{"compound": "SrAlSiH", "space_group": "P3m1", "method": "r²SCAN", "K/μ": 1.26, "compressional wave velocity [km/s]": 6.08, "shear sound velocity [km/s]": 3.78, "mean sound speed [km/s]": 4.16, "Debye temperature θD [K]": 463, "minimum lattice contribution to the thermal conductivity [W/(m K)]": 1.1}